Within GGA-PBEsol, atomic I_ads on the (0001) face of Ru [#194] ((01-19) vicinal slab, no reconstruction, alternating A/B steps, avg. terrace width 10.5 Å, coverage: 1 I per 8.1 Å of step, site: hcp at B step (close-packed, triangular microfacet), I-Ru bonds: 1 edge + 2 terrace) (remark: not checked against measurements; on a coarse k-mesh; may be a saddle) is found to have an energy above its best site at the step of 0.27 eV.
Within GGA-PBEsol, atomic C_ads on the (100) face of TiN [#225] (unreconstructed, with the step along [010], on the vicinal (501) surface with terraces 10.5 Å wide, one C per 8.4 Å of step, with C at the step, bonded to 1 N of the step's edge and 1 Ti of the terrace) (remark: not checked against measurements; the surface rearranges with the guest at the step, so a lower structure may exist; on a coarse k-mesh; may be a saddle) is found to have an energy above its best site at the step of 0.68 eV.
Within GGA-PBEsol, atomic O_ads on the (110) face of RuAl [#221] (unreconstructed, with the step along [1-11], on the vicinal (5 4 -1) surface with terraces 10.9 Å wide, one O per 10.3 Å of step, with O at the step, bonded to 1 Al of the terrace, 1 Al of the step's foot and 1 Ru of the terrace) (remark: not checked against measurements; on a coarse k-mesh; may be a saddle) is found to have an energy above its best site at the step of 0.71 eV.